Computed values

Q: What does r²SCAN+rVV10 give for the etch step (*O)2SiF2 + HF(g) → (*O)SiF3 + *OH (HF breaking the Si-O back bond; once the site has reacted with 1 HF) on amorphous SiO2 with 4.1 OH per nm² (at a site where one Si atom starts bonded to F at 1.57, F at 1.57, O at 1.61, O at 1.61 Å, 1.45 nm² cell) (remark: one patch of a glass that a learned potential made; one site of one small amorphous model; the surface is metastable, as it has a lower form)?
A: The zero-point correction to the activation barrier (from the adsorbed state) is -0.07 eV, the zero-point correction to the transition-state energy (relative to the separated reactants) is 0.01 eV, the zero-point correction to the adsorption energy before reaction is 0.08 eV and the zero-point correction to the reaction energy (from the separated reactants to the product) is 0.08 eV.

Q: What does r²SCAN+rVV10 give for the etch step (*O)2(*SiH)SiH + HCl(g) → (*O)2SiHCl + *SiH2 (HCl breaking the Si-Si dimer bond; O inserted in two of its back bonds) on H-terminated Si(100)-(2×1), one H per dimer atom (surface area of 1.18 nm² per cell)?
A: The zero-point correction to the activation barrier (from the adsorbed state) is -0.04 eV, the zero-point correction to the transition-state energy (relative to the separated reactants) is -0.02 eV, the zero-point correction to the adsorption energy before reaction is 0.03 eV and the zero-point correction to the reaction energy (from the separated reactants to the product) is 0.07 eV.

Task: estimate the r²SCAN+rVV10 result for the reaction GaCl3(g) + H* → GaCl2* + HCl(g) (exchange with a surface group; the two bonds swap partners) at a surface Ge atom on H-covered Ge(001)-2×1 (A = 2.56 nm² per surface cell).
Answer: zero-point correction to the activation barrier (from the adsorbed state) -0.10 eV, zero-point correction to the transition-state energy (relative to the separated reactants) -0.08 eV, zero-point correction to the adsorption energy before reaction 0.01 eV and zero-point correction to the reaction energy (from the separated reactants to the separated products) -0.03 eV

Task: estimate the r²SCAN+rVV10 result for the etch step (*Ge)(*GeF)(*Si)SiF → the surface without it + SiF2(g) (SiF2 leaving, with its neighbour's F) on Si0.5Ge0.5(100) (2×1) reconstruction with one F on each atom of the dimers (initial bond lengths at one Si site: Si–F 1.59 Å, Si–Si 2.36 Å, Si–Ge 2.39 and 2.47 Å, cell area 1.22 nm²) (remark: one random arrangement of the alloy; the saddle covers only part of the step; the saddle may be that of another motion).
Answer: zero-point correction to the activation barrier (from an intermediate) -0.08 eV

Task: estimate the r²SCAN+rVV10 result for the ligand transfer F* + SiHCl(CH3)2 → H* + SiFCl(CH3)2, which hands H to a top Hf atom (originally bonded to 5 F and 1 O) on amorphous HfO2 surface with an F coverage of 6.7 nm⁻² (surface area of 1.19 nm² per cell) (remark: one patch of a glass that a learned potential made; the surface is metastable, as it has a lower form).
Answer: zero-point correction to the activation barrier (from the adsorbed state) 0.01 eV, zero-point correction to the transition-state energy (relative to the separated reactants) 0.04 eV, zero-point correction to the adsorption energy before reaction 0.03 eV and zero-point correction to the reaction energy (from the separated reactants to the separated products) -0.02 eV